HSE predicts that orthorhombic NbCrMo₄ (Cmmm) (remark: without LO-TO splitting) has a highest-frequency Γ mode without LO–TO splitting of 298 cm-1.